DFT results

r2SCAN predicts that ScPtSi in Pnma, No. 62 (r2SCAN structure, axes b < a < c) has a vF (Fermi-surface average) of 5.41 ×10⁵ m/s.